DFT results

Formula, System, Method, Remark, Core-level In 3d binding-energy shift (relative to its element's mean in the defect-free film) [eV]
low-density a-InGaZnO4 model with ρ = 5.24 g·cm⁻³, "In atom (with a share of the trapped electrons; neighbours O at 2.08, 2.16 and 2.22 Å; nearest metal In at 2.86 Å; 2.65 Å from the defect) at interstitial H (charge -1; as a hydroxyl; nearest metals Zn at 2.4 Å, In at 2.6 Å, In at 3.0 Å, Ga at 3.2 Å and Ga at 3.2 Å)", HSE06 ΔSCF on r2SCAN geometries, "not checked against measurements; a learned potential made the glass; metals trap two of the electrons, and in HSE06 such forms are almost never as stable as charge +1; includes a lasting rearrangement of the glass; without the cell's charged background, about 0.2 eV higher per unit of positive charge", 0.22